First-principles data

crystal, space group, system, method, remark, result, experimental value
Ti2Al, "P63/mmc, #194", -, DFT-LDA, -, DOS within ~0.2 eV of E_F 1.168 states/eV per atom, -
Mg2SiO4, P-3m1, -, GAM, -, computed max. energy gap near E_F 4.720 eV; computed energy separation between the highest filled and lowest empty states 4.720 eV, "Mg2SiO4 (forsterite, Pnma): band gap = 8.8 eV"
Zr12AlIn5N6, "P-62m, #189", -, SCAN+rVV10, doubtful: it includes the strain energy of another functional's geometry, E_form -1.30 eV per atom, -
Ca3Mg4La, P4/mmm, -, MS0, doubtful: it includes the strain energy of another functional's geometry, E_form -0.07 eV per atom, -
La5Zn2Sn, "I4/mcm, #140", "neutral V_La center (14-fold site), 32-atom supercell", DFT (r2SCAN), -, DOS within ~0.4 eV of E_F 1.146 states/eV per atom, -
HfTi3Bi2P2, "P3m1, #156", -, BEEF-vdW, doubtful: it includes the strain energy of another functional's geometry, E_form -0.71 eV per atom, -
Mg5TiIr6, Immm, -, DFT (PBEsol), -, DOS within ~0.4 eV of E_F 0.552 states/eV per atom; G_VRH 84.16 GPa; E_VRH 216.6 GPa; Poisson's ratio ν_H in the Hill approximation 0.287; longitudinal sound velocity v_l (polycrystalline) 4.731 km/s; transverse elastic wave velocity in the polycrystal 2.588 km/s, -
Ti2AlC MAX phase, "P63/mmc, #194", "Sb_Al center, 1/8 substitution", DFT (PBEsol), -, DOS within ~0.4 eV of E_F 0.376 states/eV per atom, -
Ba2SrPd, "Immm, #71", "(010) surface plane, thickness t = 12.1 Å", LDA (VWN), doubtful: it includes the strain energy of another functional's geometry, specific surface energy 0.44 J/m^2, -
Ta3TeI7, "P63mc, #186", -, r2SCAN+D3(BJ), -, computed max. energy gap near E_F 0.722 eV; computed energy separation between the highest filled and lowest empty states 0.722 eV, -
Mo3S2Se4, -, 2D sheet, hybrid DFT (HSE06), doubtful, ionization potential (IP) 5.69 eV, -
In3Ga3SeTe5, "Cm, #8", "neutral V_Ga center (site 3 of 3), 36-atom supercell, elemental reference states", rVV10, -, E_f 1.79 eV, -
SrMgZn, -, "(001)-oriented slab, thickness t ≈ 8 Å (ordered-cell indices)", LDA+U, -, computed E_g 0.00 eV, -
Hf2Ti3Rh, "R-3m, #166", -, HSE12s, -, DOS within ~0.4 eV of E_F 1.077 states/eV per atom, -
Ca3Au4Zn2In2, "P-3m1, #164", -, SG4, -, DOS within ~0.4 eV of E_F 0.476 states/eV per atom, -
Np2Rh2In, P4/mbm, "(100) surface, 3.7 Å film", DFT (PBEsol), -, electron work function 3.13 eV, -
RaCa2As2, "P-3m1, #164", -, HISS+SOC, -, m_e* 0.53 m0, -
VMo7, P4/mmm, "W substituting for Mo (site 2 of 4), 1 in 28", DFT (r2SCAN), -, ΔE_sub -0.02 eV, -
RbKCl2, Fm-3m, "(110) surface, 8.1 Å film", hybrid DFT (HSE06), -, mean distance to the closest neighbouring atom 3.321 Å; film thickness (nucleus to nucleus) 5.577 Å; minimum interatomic distance 3.245 Å, -
MgZr3N, "Pm-3m, #221", "Hf_Zr center, 1/24 substitution", hybrid DFT (HSE06), -, DOS within ~0.4 eV of E_F 0.401 states/eV per atom, -
SrAg6Zn6, "C2/m, #12", "neutral V_Zn center (site 1 of 3), 26-atom supercell", hybrid DFT (HSE06), -, DOS within ~0.4 eV of E_F 0.297 states/eV per atom, -
Ag4In4Te7Se, "P1, #1", -, hybrid DFT (HSE06), doubtful: it includes the strain energy of another functional's geometry, AgInTe2–AgInSe2 mixing energy (P21 endmembers as reference) 2.483 meV per atom, -
HfZrNb2S8, "C2/m, #12", "Br_S center (site 1 of 4), 1/16 substitution", HSE06+D3(BJ), -, DOS within ~0.4 eV of E_F 0.179 states/eV per atom, -
La3Cu, "Pnma, #62", "(100) surface plane, thickness t = 10.5 Å", WC, doubtful: it includes the strain energy of another functional's geometry, specific surface energy 1.10 J/m^2, -
L13 Pt3Cu, -, "neutral Cu_Pt center (next to 4 Cu and 8 Pt), 32-atom supercell", DFT (r2SCAN), -, average displacement of first-nearest-neighbor atoms away from the defect site -0.029 Å; maximum atomic displacement in the host lattice 0.045 Å, -
double perovskite Ba2CoMoO6, -, "vanadium replacing molybdenum, 1/4 substitution", DFT (r2SCAN), -, DOS within ~0.4 eV of E_F 0.275 states/eV per atom; spin polarization around the Fermi energy -99.59 %; total spin moment per cell 13 μ_B; maximum local spin moment 2.810 μ_B, -
Zr3MnAl3Si2, "P-62m, #189", "(10-10) surface plane, thickness t = 17.0 Å", hybrid DFT (HSE06), -, DOS within ~0.2 eV of E_F 0.311 states/eV per atom, -
NaBa2RuO6, "Fm-3m, #225", "(110) surface plane, thickness t = 11.6 Å", hybrid DFT (HSE06), doubtful, computed E_g 0.79 eV, -
Al5P3AsSb, "R3m, #160", -, hybrid DFT (HSE06), -, computed E_g 0.70 eV, -
SrCu2O3, "Cmmm, #65", "P_O center (6-fold site), 1/18 substitution", DFT (r2SCAN), -, DOS within ~0.4 eV of E_F 0.313 states/eV per atom, -
HfZrAsP, "P-3m1, #164", "(11-20) surface plane, thickness t = 5.5 Å", DFT (r2SCAN), -, DOS within ~0.2 eV of E_F 0.374 states/eV per atom, -
HP3-SiS2, -, "Mg_Si center, 1/8 substitution", DFT (r2SCAN), -, total spin moment per cell 1.999 μ_B; maximum local spin moment 0.210 μ_B, -